Q: What does PBE0-D3(BJ)//ωB97X-D3(BJ) give for the gas-phase dissociative ionization e⁻ + GaCl3(C2H4) → GaCl2(C2H4)⁺ + Cl + 2 e⁻ (remark: not checked against measurements)?
A: The E_th (thermochemical, 0 K) is 11.19 eV.

Task: estimate the r2SCAN+rVV10//rev-vdW-DF2 result for Mo(cyclo-CCHCHCHCHCH)(C6H6)* → Mo(C6H6)* + cyclo-CCHCHCHCHCH* on Mo(321) (remark: the same calculation in rev-vdW-DF2 missed its lab check; the barrier may be too low, as DFT didn't follow the whole path; the barrier may be far too high, as the path may not begin at the reactant's lowest pose).
Answer: E_a from the adsorbed reactant 0.74 eV

Q: What does ωB97M-V//ωB97X-D3(BJ) give for gaseous GeMe2(dmae) (name: (2-dimethylaminoethoxo)dimethylgermanium) (remark: not checked against measurements)?
A: The AIE is 4.44 eV.

Task: estimate the HSE06-D3(BJ)//r2SCAN+rVV10 result for the reaction LaCl2* + F* → La vacancy + LaFCl2(g) at a top La atom (originally bonded to 9 F) on LaF3(0001) facet (1.33 nm² surface cell) (remark: not checked against measurements).
Answer: desorption energy of the volatile etch product 6.38 eV

Q: What does r2SCAN+rVV10 give for HfO2 in the tetragonal P42/nmc structure with Sc replacing 6.25% of the cations, charge-balanced by vacancies on 1.56% of the O sites (Hf30Sc2O63 SQS supercell, one configuration, matched to the polar phase's (111) plane at +3% biaxial strain, own lowest-energy orientation) (remark: not checked against measurements; the tetragonal cell is distorted, and is tetragonal only on average)?
A: The mean optical dielectric constant is 4.64.

Task: estimate the HSE06 ΔSCF on r2SCAN+rVV10 geometries result for a surface Si atom (bonded to 4 Si; 2.7 Å below the surface's top heavy atom; one of 8 alike) of Si(100)-(2×1) with two F atoms per dimer, one at each end.
Answer: E_B(Si 2p3/2) (E_vac = 0, calibrated to one experimental line) 105.62 eV and ΔE_B(Si 2p3/2) relative to the substrate line -0.10 eV

Q: What does r2SCAN + transition-state theory with a kT/h prefactor give for an O vacancy near the interface of amorphous SiO2 on amorphous InGaZnO4 (model 2) (1.8 Å into the amorphous SiO2 from interface 1, total charge 0, reaction: Si-Si + NH3 → Si-NH2 + H-Si) (remark: one path at one site in one model; may include a change elsewhere in the stack; more than one step, with one saddle converged; not checked against measurements)?
A: The common logarithm of the forward rate coefficient in s⁻¹, with zero-point correction, at 125 °C is 6.9, the common logarithm of the forward rate coefficient in s⁻¹, with zero-point correction, at 400 °C is 9.6, the log10 of the backward rate constant in s⁻¹, including ZPE correction, at 125 °C is -21.2 and the log10 of the backward rate constant in s⁻¹, including ZPE correction, at 400 °C is -7.0.

Q: What does harmonic transition-state theory on RPBE//rev-vdW-DF2 give for the elementary step CH3C(C)C(C)CH2* + O* → CH3C(C)C(C)CH* + OH* on Ru(10-11)?
A: The lg(k_f/s⁻¹) at 200 °C, site-normalised, unit coverages is -5.8, the lg(k_f/s⁻¹) at 300 °C, site-normalised, unit coverages is -2.5, the lg(k_f/s⁻¹) at 400 °C, site-normalised, unit coverages is -0.1 and the log10 of the reverse rate constant in s⁻¹ at 300 °C, per site at unit coverages is 3.1.